a-Y2O3–Al2O3–ZrO2 (47.3 mol% Y2O3, 31.2 mol% Al2O3, 21.4 mol% ZrO2)
functional: r²SCAN+rVV10
remark: a learned potential made the glass
dens.: 4.680 g/cm^3
elastic modulus: 124 GPa
average cation coordination number: 5.77
mean bond length ⟨d⟩: 2.153 Å
formation energy relative to the pure elements: -3.63 eV per atom